First-principles data

Antimony at the aluminum position (Sb_Al) in alpha-Al2O3 (R-3c, no. 167) (net magnetization 0 μB (q = +2), 1 μB (q = +1)) was studied in r2SCAN (remark: one charge is never the lowest (negative U); from an extrapolated curve; such barriers missed their lab check, and real ones can be far lower), where its classical capture barrier from the configuration-coordinate curves (electron capture at charge +2) equals 0.49 eV. vacant O site near the boundary between non-crystalline HfO2 and non-crystalline InGaZnO4 (layer: amorphous HfO2, distance from interface 1: 1.8 Å, bonded atoms: 3 Hf, Fermi level: VBM of a-InGaZnO4, reference: O2 molecules) was studied in HISS (remark: one site in one model; a lower structure may be missing; not checked against measurements), where its formation energy (charge +2) equals -2.90 eV. Si(CH3)2 adsorbed on the Cu(111) surface was studied in RPBE//rev-vdW-DF2 (remark: the same calculation in rev-vdW-DF2 missed its lab check), where its formation energy (against CH4(g), SiH4(g) and H2(g)) equals 1.03 eV. Within r²SCAN+rVV10, zinc and vanadium co-doped AlN, rocksalt phase, at 16.7% and 8.33% of the cation sites, respectively (stress-free, Al36Zn8V4N48 SQS supercell, one configuration) is found to have an effective coordination number of Al of 5.8, a mean bond length of Al of 2.026 Å, an effective coordination number of V of 4.6, a mean bond length of V of 1.923 Å, an effective coordination number of Zn of 5.8 and a mean bond length of Zn of 2.129 Å. one Mg atom on free-standing pristine monolayer h-BN was studied in rev-vdW-DF2 on r²SCAN+rVV10 geometries (remark: not checked against measurements), where its barrier to pass through the sheet from where it lands equals 6.80 eV. the gas-phase oxidative addition Pt(CH3)2(cod) + CH3OH → PtH(CH3O)(CH3)2(cod) (cod: 1,5-cyclooctadiene) was studied in r²SCAN-D4//ωB97X-D3(BJ) (remark: the same calculation in ωB97M-V missed its lab check on transition metals' reaction enthalpies; the path may end in a higher isomer of the product), where its reaction enthalpy at 298 K equals 79.8 kJ/mol. Within r2SCAN, an O atom (bonded to 2 In and 1 Ga; 2.91 Å from the defect) at interstitial H (charge -1; as H on metal; nearest metals Zn at 1.7 Å, Zn at 1.7 Å, In at 2.5 Å, Ga at 3.0 Å and Zn at 3.2 Å) in amorphous In-Ga-Zn-O (In:Ga:Zn = 2:1:1) (remark: such values missed their lab check; a learned potential made the glass; usually not the lowest form at this charge) is found to have a quadrupole coupling C_Q of ¹⁷O of 4.08 MHz and a field-gradient asymmetry η of 0.24. The reaction O-H* + MoOCl4 → O-MoOCl3* + HCl at a full inhibitor layer of bis(dimethylamino)dimethylsilane (bound by SiMe2(NMe2)2 + H* → SiC4H12N* + C2H7N; 2.1 per nm²) on a-SiO2 (4.1 OH/nm²) (A = 1.45 nm², P = 10 Pa) was studied in transition-state theory on optB88-vdW//r²SCAN+rVV10 (remark: not checked against measurements; one patch of a glass that a learned potential made; the adsorbed precursor is ionized, so this holds only at about one per cell; the slab has a lower form; with estimated vibrations), where its Arrhenius activation energy of the reaction from the adsorbed state (400 °C) equals 1.25 eV and its log10 of the rate constant of the reaction from the adsorbed state in s⁻¹ (400 °C) equals 2.5. one titanium atom on an unsupported 1H-MoSe2 monolayer with a pair of selenium vacancies stacked directly above one another in the two faces (adsorption minimum, periodically repeated 79-atom sheet) was studied in HSE06+rVV10 on r²SCAN+rVV10 geometries, where its highest filled level relative to the vacuum (on the atom's side) equals -5.51 eV and its lowest empty level relative to the vacuum (on the atom's side) equals -3.92 eV. Within r2SCAN, a Zn atom (bonded to 5 O; 3.39 Å from the defect) at an O vacancy (charge 0; the missing O was bonded to 1 In and 3 Ga; nearest metals Ga at 1.4 Å, Ga at 1.5 Å, Ga at 2.4 Å, In at 2.4 Å and Ga at 3.2 Å) in amorphous In-Ga-Zn-O (In:Ga:Zn = 1:3:2) (remark: not checked against measurements; a learned potential made the glass; with the core hole its sign may differ) is found to have an initial-state Zn 1s binding-energy shift (relative to its element's mean in the defect-free film) of 0.16 eV and an initial-state Zn 1s binding-energy shift (relative to the same atom without the defect) of 0.01 eV. An In atom (bonded to 6 O; 3.87 Å from the defect) at an O vacancy (charge 0; the missing O was bonded to 1 In, 1 Ga and 1 Zn; nearest metals In at 1.1 Å, Zn at 1.8 Å, Ga at 2.9 Å, Zn at 3.1 Å and Zn at 3.3 Å) in amorphous In-Ga-Zn-O (In:Ga:Zn = 1:1:4) was studied in r2SCAN (remark: such values missed their lab check, which had only other elements; a learned potential made the glass), where its quadrupole coupling C_Q of ¹¹⁵In equals 138 MHz and its field-gradient asymmetry η equals 0.85. Within r2SCAN, a Zn atom (bonded to 4 O; 3.81 Å from the defect) at an O vacancy holding one H (charge -1; as H on metal; the missing O was bonded to 1 In and 2 Ga; nearest metals Ga at 1.6 Å, In at 2.3 Å, Ga at 2.6 Å, Zn at 3.5 Å and Ga at 3.5 Å) in amorphous InGaZnO4 of low density (5.53 g/cm³) (remark: not checked against measurements; a learned potential made the glass; metals trap two of the electrons, and in HSE06 such forms are almost never as stable as charge +1; includes a lasting rearrangement of the glass; without the cell's charged background, about 0.2 eV higher per unit of positive charge; with the core hole its sign may differ) is found to have an initial-state Zn 1s binding-energy shift (relative to its element's mean in the defect-free film) of 0.53 eV and an initial-state Zn 1s binding-energy shift (relative to the same atom without the defect) of 0.60 eV. A surface Hf atom (bonded to 4 O, and to C of the adsorbate; 0.8 Å below the adsorbate-free surface's top heavy atom) beside reacted AlMe3 (split into C2H6Al (on Hf and O) and CH3 (on Hf)) on bare monoclinic HfO2(001) (coverage 0.95 per nm²) was studied in r²SCAN ΔSCF on r²SCAN+rVV10 geometries (remark: its lab check passed, but had no case like this; the surface is metastable, as it has a lower form; other products may be lower; less sure for a transition metal in a compound), where its core-level Hf 4f7/2 binding-energy shift (relative to the substrate's own line) equals -0.36 eV, its initial-state part of the Hf 4f7/2 shift (relative to the substrate's own line) equals -0.56 eV and its final-state (screening) part of the Hf 4f7/2 shift (relative to the substrate's own line) equals 0.20 eV. B-for-Si substitution at the fluorite CoSi2 Σ3 (112)[1-10] STGB (Γ = 1/1.04 atoms/nm²) was studied in r2SCAN (remark: not checked against measurements), where its segregation energy from a substitutional site in bulk CoSi2 (negative if bound) (most stable site) equals -0.94 eV. Within r²SCAN-D4//ωB97X-D3(BJ), the gas-phase dissociative ionization e⁻ + CH3C≡CH → CH3CC⁺ (rearranged) + H + 2 e⁻ (parent molecule: propyne) is found to have a thermochemical threshold energy at 0 K of 14.31 eV. an adlayer of acac on Sc/Si-terminated ScSi(010) (axes c < a < b) (1.6 nm² cell, acac: acetylacetonate) was studied in rev-vdW-DF2, where its work function (0.6 per nm²) equals 3.10 eV, its mean Bader charge per adsorbate (0.6 per nm²) equals -1.31 e, its work function (2.5 per nm²) equals 2.79 eV, its mean Bader charge per adsorbate (2.5 per nm²) equals -0.93 e, its work function (3.1 per nm²) equals 2.60 eV and its mean Bader charge per adsorbate (3.1 per nm²) equals -0.86 e. Within RPBE//rev-vdW-DF2, N2H4 on Ru(0001) in the presence of preadsorbed EtCp (1.3 ligands/nm²) (surface cell area 1.59 nm²) (remark: the same calculation in rev-vdW-DF2 missed its lab check on clean surfaces) is found to have an adsorption energy (negative if bound) of -0.51 eV. Within optB88-vdW on rev-vdW-DF2 geometries, an ordered monolayer of the phosphonic acid C6H6F9O3P (R-PO(OH)2 → RPO3H* + H*, R = 1H,1H,2H,2H-perfluorohexyl, H* on a surface anion) on bare Cu2O(111) (1.61 molecules per nm², 1 per cell) (remark: not checked against measurements; a non-stoichiometric surface may be more stable; protons moved, so the layer isn't quite the equation's product; includes a rearrangement of the surface) is found to have a reaction energy per molecule (from the uncoated surface and the gas, negative if favourable) of -3.03 eV. Within PBEsol, wurtzite AlN doped with 8.33% Lu on the cation sites (biaxially strained (+1%) (0001) film, single Al44Lu4N48 SQS, coherent polarization reversal through the layered hexagonal phase) (remark: the same calculation in r2SCAN+rVV10 missed its lab check; real films switch at far lower fields) is found to have an intrinsic coercive field from the path's steepest slope (forward) of 28.3 MV/cm and an intrinsic coercive field from the path's steepest slope (backward) of 28.1 MV/cm. The removal of one surface atom as ZnBr2(g) on wurtzite ZnO(0001), hydroxylated at 5.6 bridging OH per nm², with Br substituted for 5.5 OH per nm² (1.08 nm² surface cell) was studied in HSE06//r²SCAN+rVV10 (remark: not checked against measurements; an upper bound; the polar slab has an unscreened field), where its removal energy (at the easiest site found, with any ligands taken from the surface) equals 2.78 eV. the reaction Ni(Cp)* → Ni* + (Cp)* on Al/Ni-terminated NiAl(110) precovered with 12.8 Al per nm² (surface cell area 0.94 nm²) was studied in RPBE//rev-vdW-DF2 (remark: the barrier may be too high, as the path starts above the reactants' lowest state; the saddle is mainly another motion than the bond's breaking; it binds differently on the clean surface), where its energy of the transition state less that on the clean surface, both relative to the gas equals -1.91 eV. a V_O+2H complex in a-InZnO (In:Zn = 1:3) was studied in r2SCAN (remark: a learned potential made the glass; not checked against measurements), where its standard deviation over sites of the reaction energy per H of filling the vacancy from H2 gas (charge 0 when empty and 0 when filled, Fermi level at the conduction band minimum) equals 0.24 eV and its standard deviation over sites of the reaction energy per H of filling the vacancy from H2 gas (charge +2 when empty and 0 when filled, Fermi level at the conduction band minimum) equals 0.36 eV. Within r2SCAN, an In atom (bonded to 5 O at 2.04 to 2.24 Å) in In2O3 with an amorphous structure (non-defective cell, melt-quench realization 1) (remark: such values missed their lab check, which had only other elements; a learned potential made the glass) is found to have a quadrupole coupling C_Q of ¹¹⁵In of 304 MHz and a field-gradient asymmetry η of 0.52. Within transition-state theory with Eckart tunneling on r²SCAN-D4//ωB97X-D3(BJ), the gas-phase ligand exchange SiH3N(CH3)2 + Al(CH3)2Cl → SiH2ClN(CH3)2 + AlH(CH3)2 (remark: not checked against measurements) is found to have a log10 of the rate constant in cm³ molecule⁻¹ s⁻¹ (100 °C, high-pressure limit) of -21.2, a log10 of the rate constant in cm³ molecule⁻¹ s⁻¹ (200 °C, high-pressure limit) of -20.1, a log10 of the rate constant in cm³ molecule⁻¹ s⁻¹ (300 °C, high-pressure limit) of -19.3 and a log10 of the rate constant in cm³ molecule⁻¹ s⁻¹ (400 °C, high-pressure limit) of -18.8.